Calculated properties

SevenNet-l3i5 (machine-learned potential) gives v(N)[0] in Ti2PdN (#194) (32 atoms per supercell, pure elements as reference) a formation energy of 4.03 eV.

r²SCAN-L predicts that v(Al)[0] (next to 8 Al, 3 Nb and 1 W) in TiNb2WAl12 (#35) (48 atoms per supercell, pure elements as reference) (remark: doubtful: it includes the strain energy of another functional's geometry) has a formation energy of 1.72 eV.

HSE06 hybrid DFT predicts that v(S)[0] (site 5 of 5) in ordered Mg0.4Cd0.6S (#160) (30 atoms per supercell, pure elements as reference) (remark: doubtful: it includes the strain energy of another functional's geometry) has a formation energy of 4.00 eV.

HSE06 hybrid DFT predicts that a neutral Sn-on-Cu antisite (site 1 of 3) in AuCuSn2 (P1) (24-atom cell, from the pure elements) (remark: doubtful: it includes the strain energy of another functional's geometry) has a formation energy of 0.91 eV.

HSE06 hybrid DFT gives Sc(Zn)[0] (next to 8 Sc, 3 Si and 3 Zn) in Sc4Zn3Si (#166) (32 atoms per supercell, pure elements as reference) (remark: doubtful: it includes the strain energy of another functional's geometry) a formation energy of 1.63 eV.

r2SCAN meta-GGA predicts that Zn(i)[0] in Cu2ZnSnS4 (CZTS) (#112) (32 atoms per supercell, pure elements as reference) has a formation energy of 1.55 eV.

PET-OMat-S (machine-learned potential) gives Au(In)[0] (13-fold site) in Ni6AuAg3In2 (#156) (36 atoms per supercell, pure elements as reference) a formation energy of 0.53 eV.

HSE06 hybrid DFT gives Ag(Al)[0] in Au2Ag5Al (#55) (32 atoms per supercell, pure elements as reference) (remark: doubtful: it includes the strain energy of another functional's geometry) a formation energy of 0.46 eV.

HSE06 hybrid DFT gives O(i)[0] in MgAu6In (#187) (24 atoms per supercell, pure elements as reference) (remark: doubtful: it includes the strain energy of another functional's geometry) a formation energy of 0.11 eV.

PET-OMat-S (machine-learned potential) predicts that a neutral Al vacancy (site 1 of 2) in LaY5Al4 (P4/mmm) (40-atom cell, from the pure elements) has a formation energy of 1.36 eV.

optB86b-vdW gives a neutral Se vacancy (site 1 of 3) in TiPtSe3Te (P3m1) (24-atom cell, from the pure elements) (remark: doubtful: it includes the strain energy of another functional's geometry) a formation energy of 2.59 eV.

PET-MAD-S 1.6+D3(BJ) (machine-learned potential) predicts that v(S)[0] (site 4 of 6) in MgCd4HgS6 (#8) (36 atoms per supercell, pure elements as reference) has a formation energy of 2.29 eV.

r²SCAN+SOC predicts that v(In)[0] in MgLaZnIn2 (#119) (25 atoms per supercell, pure elements as reference) (remark: doubtful: it includes the strain energy of another functional's geometry) has a formation energy of 1.06 eV.

SCAN+rVV10 predicts that v(As)[0] (site 5 of 7) in ordered InP0.125As0.875 (#6) (32 atoms per supercell, pure elements as reference) (remark: doubtful: it includes the strain energy of another functional's geometry) has a formation energy of 2.54 eV.

r²SCAN+SOC predicts that v(Au)[0] in Hf4AuGeN2 (#187) (32 atoms per supercell, pure elements as reference) has a formation energy of 2.43 eV.

DFT (PBEsol) predicts that H(i)[0] in Hg6SeTe5 (#6) (24 atoms per supercell, pure elements as reference) (remark: doubtful) has a formation energy of 0.82 eV.

DFT (PBEsol) predicts that Pt(Zr)[0] in Zr2V3Pt (#194) (36 atoms per supercell, pure elements as reference) has a formation energy of 0.04 eV.

r²SCAN+SOC predicts that v(Ag)[0] in La2ScAg (#99) (32 atoms per supercell, pure elements as reference) (remark: doubtful: it includes the strain energy of another functional's geometry) has a formation energy of 1.23 eV.

DFT (PBEsol) predicts that v(Rb)[0] in Rb2CdPb (#63) (32 atoms per supercell, pure elements as reference) has a formation energy of 1.07 eV.

DFT-LDA gives a neutral Te-on-As antisite (site 2 of 2) in La6BiAs3Te2 (P-1) (36-atom cell, from the pure elements) (remark: doubtful: it includes the strain energy of another functional's geometry) a formation energy of -0.20 eV.

PET-OMAD-S (machine-learned potential) gives La(Zn)[0] (site 1 of 2) in La4Zn3Bi8 (#42) (30 atoms per supercell, pure elements as reference) a formation energy of 0.05 eV.

DFT (PBEsol) predicts that Li(i)[0] in Ge6STe5 (#1) (24 atoms per supercell, pure elements as reference) has a formation energy of -0.40 eV.

r2SCAN meta-GGA predicts that Sn(Si)[0] in Zr5Sn3Si (#193) (36 atoms per supercell, pure elements as reference) has a formation energy of 1.30 eV.

HSE06 hybrid DFT gives a neutral Ge vacancy (site 3 of 8) in Sn3Ge4 (Cm) (42-atom cell, Ge-rich) (remark: doubtful: it includes the strain energy of another functional's geometry) a formation energy of 2.17 eV.

optPBE-vdW gives v(La)[0] in LaGaSe2 (#5) (32 atoms per supercell, pure elements as reference) (remark: doubtful: it includes the strain energy of another functional's geometry) a formation energy of 5.64 eV.

PET-OMAD-S (machine-learned potential) predicts that v(Rh)[0] in Sc3Rh2Al (#123) (24 atoms per supercell, pure elements as reference) has a formation energy of 2.42 eV.

MACE-MPA-0 (machine-learned potential) predicts that a neutral Ni vacancy (site 2 of 5) in Co3Ni5 (Pmm2) (32-atom cell, Co-rich) has a formation energy of 1.48 eV.

PET-MAD-S 1.6 (machine-learned potential) predicts that Ar(i)[0] in 2H-tungsten disulfide (#194) (24-atom host supercell, W-rich regime) (remark: doubtful: it includes the strain energy of another functional's geometry) has a formation energy of 3.64 eV.

r2SCAN meta-GGA gives v(Bi)[0] in Rh2AsBi (#14) (32 atoms per supercell, pure elements as reference) a formation energy of 1.97 eV.

HSE06 hybrid DFT predicts that Al(Cr)[0] in Mn2Cr3AlSe8 (#166) (28 atoms per supercell, pure elements as reference) (remark: doubtful: it includes the strain energy of another functional's geometry) has a formation energy of -0.18 eV.

PET-OMAD-S (machine-learned potential) gives v(Mg)[0] (site 3 of 3) in Mg5Sc3 (#65) (32-atom host supercell, Mg-rich regime) a formation energy of 1.23 eV.

r2SCAN meta-GGA gives v(Ga)[0] (site 1 of 6) in a sheet of Ga6Se5S (36 atoms per supercell, pure elements as reference) a formation energy of 3.16 eV.